DFT results

With HSE06-D3(BJ)//r2SCAN+rVV10, we obtain for the etch reaction LaF3(s) + NH3(g) → LaF2(NH2)(g) + HF(g) of bulk LaF3 in P-3c1 (remark: only r2SCAN+rVV10 has a lab check's verdict) an overall reaction energy, normalised to the number of atoms removed of 5.89 eV.
With rev-vdW-DF2//r2SCAN+rVV10, we obtain for the etch reaction ZnF2(s) + Hdmae(g) → ZnF(dmae)(g) + HF(g) (dmae = 2-dimethylaminoethoxide) of solid ZnF₂ in P42/mnm (remark: only r2SCAN+rVV10 has a lab check's verdict) an overall reaction energy, normalised to the number of atoms removed of 1.91 eV.